| Crystal | Space group | Theory | CIE L* | Redness (a*) | CIE b* | Colour coordinate C* (CIELAB) |
|---|---|---|---|---|---|---|
| La2Pt3ZnP4 | P-4m2 | DFT (r2SCAN) | 72 | 1 | -1 | 2 |
| BaZn2In2 | I4/mmm | DFT (r2SCAN) | 80 | 2 | 0.00 | 2 |
| TiRhIr4 | Cmmm | DFT (r2SCAN) | 85 | 1 | 0.00 | 1 |
| MgIn6Ga2 | Immm | DFT (r2SCAN) | 94 | 0.00 | 0.00 | 0.00 |
| Sc2Pd9Au | P4/mmm | DFT (r2SCAN) | 80 | -6 | -3 | 7 |
| Pt2SbTe2 | P6_3/mmc | r²SCAN+rVV10 | 78 | -1 | -4 | 5 |
| Sr2InGa7 | P-4m2 | DFT (r2SCAN) | 81 | 2 | -4 | 4 |
| Pd5Pt2Ga3 | C2/m | DFT (r2SCAN) | 81 | 1 | 3 | 3 |
| Rb3Li2ZnF9 | P-3m1 | DFT (r2SCAN) | 27 | 12 | -42 | 43 |
| TaPt2 | Cmcm | DFT (r2SCAN) | 76 | -1 | -1 | 2 |
| Ag2Au3Zn2 | C2/m | DFT (r2SCAN) | 91 | 0.00 | 13 | 13 |
| Mg2Ir5PtB2 | P4/mbm | DFT (r2SCAN) | 80 | -1 | 4 | 4 |